1. ordered BaTe$_{0.5}$Se$_{2.5}$(001) (No. 8), terminated by 2 Se over Ba, from the bulk band edges: hybrid DFT (HSE06) electron affinity χ 3.78 eV
2. BaIrSbO$_6$(0001) (No. 149), terminated by a half-occupied layer of Ba over 3 O, from the bulk band edges: DFT (r2SCAN) electron affinity χ 2.45 eV
3. Ca6MoO8 (I4/mmm), (101) surface, ending in half a plane of Ca over O, from the bulk band edges: r2SCAN+U electron affinity χ 1.82 eV
4. BaHf(PO4)2 (C2/m), (001) surface, ending in half a plane of Ba over O, from the bulk band edges: hybrid DFT (HSE06) electron affinity χ -1.35 eV
5. Tl2AlF5 (Cmcm), (100) surface, ending in half a plane of Tl over F, from the bulk band edges: hybrid DFT (HSE06) electron affinity χ 1.73 eV
6. Ba$_3$Hf$_2$TiO$_9$(10-12) (No. 164), terminated by a half-occupied layer of O over Ba$_3$Hf$_2$TiO$_3$, from the bulk band edges: DFT (r2SCAN) electron affinity χ 3.25 eV
7. ordered Mg$_{0.5}$Hg$_{0.25}$Cd$_{0.25}$Se(110) (No. 121), terminated by Mg$_2$Se$_2$ over HgCdSe$_2$, from the bulk band edges: r2SCAN+rVV10 electron affinity χ 4.47 eV
8. Ca$_4$NiO$_6$(10-11) (No. 167), terminated by a half-occupied layer of Ni over O, from the bulk band edges: hybrid DFT (HSE06) electron affinity χ 3.47 eV
9. MgSiAsP(001) (No. 9), terminated by a half-occupied layer of AsP over MgSi, from the bulk band edges: hybrid DFT (HSE06) electron affinity χ 4.10 eV
10. Cd$_3$Tl$_2$Sb$_3$(20-1) (No. 12), terminated by Tl over Cd, from the bulk band edges: hybrid DFT (HSE06) electron affinity χ 3.84 eV
11. Ba$_2$Cu(BO$_3$)$_2$(001) (No. 12), terminated by Ba over 2 O, from the bulk band edges: DFT (r2SCAN) electron affinity χ 2.01 eV
12. Ba2YMoO6 (P-1), (001) surface, ending in YMoO4 over O, from the bulk band edges: r2SCAN+U electron affinity χ 3.11 eV
13. Cu$_2$ZnSiTeSe$_3$(11-1) (No. 8), terminated by a half-occupied layer of Zn over Se, from the bulk band edges: hybrid DFT (HSE06) electron affinity χ 4.17 eV
14. BaSr$_2$ZnO$_4$(130) (No. 63), terminated by a half-occupied layer of Zn over Ba, from the bulk band edges: DFT (r2SCAN) electron affinity χ 0.47 eV
15. Cu2InGaTe4 (I-42m), (101) surface, ending in In over Te, from the bulk band edges: r2SCAN+rVV10 electron affinity χ 4.43 eV
16. Ba$_3$Sc$_4$O$_9$(01-12) (No. 166), terminated by BaO over O, from the bulk band edges: hybrid DFT (HSE06) electron affinity χ -0.05 eV
17. ZrS$_3$(130) (No. 63), terminated by S over S (out of ZrS), Zr (out of ZrS), S and S, from the bulk band edges: hybrid DFT (HSE06) electron affinity χ 4.40 eV
18. Mg$_2$AsN$_3$(110) (No. 36), terminated by N over MgAsN, from the bulk band edges: DFT (r2SCAN) electron affinity χ 2.60 eV
19. jacobsite (MnFe$_2$O$_4$), (110) surface plane, terminated by a half-occupied layer of Fe over O, from the bulk band edges: r2SCAN+U electron affinity χ 4.59 eV
20. Sm$_2$Ta$_2$O$_7$Cl$_2$(100) (No. 12), terminated by Cl (out of OCl) over Sm, O (out of OCl) and O, from the bulk band edges: DFT (r2SCAN) (remark: 4f levels left out) electron affinity χ 4.39 eV
21. Al$_2$BiSb(101) (No. 122), terminated by a half-occupied layer of Al over Bi, from the bulk band edges: r2SCAN+rVV10 electron affinity χ 3.73 eV
22. YCuS$_2$(011) (No. 19), terminated by Cu over S, from the bulk band edges: DFT (r2SCAN) electron affinity χ 4.14 eV
23. CaCr(PO$_4$)$_2$(001) (No. 12), terminated by a half-occupied layer of Ca over O, from the bulk band edges: DFT (r2SCAN) electron affinity χ 4.55 eV
24. Rb$_4$CdBr$_6$(10-11) (No. 167), terminated by Rb over Br, from the bulk band edges: hybrid DFT (HSE06) electron affinity χ 2.26 eV
25. BiAsO4 (I41/a), (101) surface, ending in Bi over O, from the bulk band edges: DFT (r2SCAN) electron affinity χ 2.99 eV
26. BaGa$_4$Se$_7$(010) (No. 7), terminated by a half-occupied layer of Se over BaGaSe, from the bulk band edges: hybrid DFT (HSE06) electron affinity χ 3.84 eV
27. ScAsS3 (Pnma), (101) surface, ending in As over S and S, from the bulk band edges: r2SCAN+rVV10 electron affinity χ 4.25 eV
28. NiF$_3$(10-11) (No. 148), terminated by F over F and Ni, from the bulk band edges: r2SCAN+U (remark: The electron affinity lies outside the usual range, so it may be wrong) electron affinity χ 9.45 eV
29. HfTi$_2$Ni$_4$Sb$_4$(001) (No. 121), terminated by a half-occupied layer of Ni over HfSb$_2$, from the bulk band edges: DFT (r2SCAN) electron affinity χ 3.83 eV
30. BaAu$_2$GeS$_4$(010) (No. 20), terminated by Ba over 2 S, from the bulk band edges: DFT (r2SCAN) electron affinity χ 2.10 eV
31. Bi$_2$O(SO$_4$)$_2$(010) (No. 2), terminated by O over a half-occupied layer of O, a half-occupied layer of O and Bi, from the bulk band edges: hybrid DFT (HSE06) electron affinity χ 3.90 eV
32. cubic K$_2$Sn$_2$O$_3$(100), terminated by K$_4$O$_2$ over O, from the bulk band edges: DFT (r2SCAN) (remark: The ionisation energy lies outside the usual range, so it may be wrong) electron affinity χ 0.03 eV